We ran r²SCAN on CdZnTe2 (Cm) (biaxially strained by +1.5% in the (001) plane) and found that its cell length a is 16.82 Å, its lattice constant b is 4.525 Å, its c-axis length is 7.715 Å, its theoretical density is 5.567 g/cm3, its ⟨dNN⟩ is 2.711 Å and its minimum first-shell distance around Cd is 2.819 Å.

We ran GGA-PBE on a two-dimensional structure of MoReS3Se and found that its cell length a is 3.168 Å, its lattice constant b is 5.564 Å, its ⟨dNN⟩ is 2.416 Å and its distance between the outermost atomic planes is 3.438 Å.

When Chevrel phase Mo6CaS8 is calculated with GGA-PBEsol, the cell length a is 9.051 Å, the c-axis length is 11.29 Å, the theoretical density is 5.425 g/cm3, the ⟨dNN⟩ is 2.421 Å, the minimum first-shell distance around Mo is 2.383 Å and the maximum first-shell bond length around molybdenum is 2.748 Å. In the lab, Mo6CaS8 (R-3) shows a = 9.19, c = 11.29 Å (rhombohedral, hexagonal axes).

When MnCo6Pt (P4/mmm) is calculated with GGA-PBEsol, the cell length a is 3.536 Å, the c-axis length is 7.058 Å, the theoretical density is 11.36 g/cm3, the ⟨dNN⟩ is 2.460 Å, the minimum first-shell distance around Co is 2.446 Å and the maximum first-shell bond length around cobalt is 2.551 Å.